DFT results

With HSE06-D3(BJ)//r2SCAN+rVV10, we obtain for the reaction O-WF5* + iPrOH → O-WF4(OiPr)* + HF (co-reactant's ligand exchange; following O-H* + WF6 → O-WF5* + HF; the grafted W is bonded to one O of the surface) on α-cristobalite SiO2(101) with 4.9 single silanols per nm² (1.63 nm² cell) (remark: r2SCAN+rVV10 missed its lab check on barriers) a transition-state energy above the adsorbed reactants of 1.13 eV, a barrier height measured from the separated reactants of 0.18 eV and a reverse activation barrier Ea,r with respect to the adsorbed products of 0.84 eV.